| formula | system | method | remark | sum of the two in-plane components of the infrared intensity per cell [km/mol] |
|---|---|---|---|---|
| a-SiO2 surface at a coverage of 4.1 OH/nm² | band of the N-C stretch of CH3 bonded to N (mixed with the N-C stretch of CH2 bonded to C and N; the higher in wavenumber of 2 such; one mode per cell) at the reacting site before the step O-H* + O-Hf(NEtMe)3* → (O)2Hf(NEtMe)2* + HNEtMe (earlier: Hf(NEtMe)4 binds at O-H and loses NEtMe as HNEtMe), 1.5 nm² cell | GGA-PBEsol | not checked against measurements; one small patch, and a learned potential made the glass; rough, from few k-points | 56 |